Cd3Pb2Se5 (Imm2) by HSE06 => calculated Eg 1.91 eV
Cs2Li4Ac2BiSb3 (Cm) by r²SCAN+D3(BJ)-ATM (remark: doubtful) => electron band mass 0.46 m_0
HgZn5Se2Te4 (P3m1) by r2SCAN => theoretical density 5.982 g cm⁻³, average nearest-neighbor distance 2.579 Å, lattice parameter a 4.262 Å, c-axis lattice parameter 21.10 Å, ⟨d⟩ from the Hg site to its 4 NNs 2.777 Å
P2-sodium cobalt oxide (P6_3/mmc), shear strain of +1.5% between the [1-100] and [0001] directions by HSE06 => average nearest-neighbor distance 2.018 Å, min. Co–1NN distance 1.922 Å, largest Co–ligand distance in the first coordination shell 1.927 Å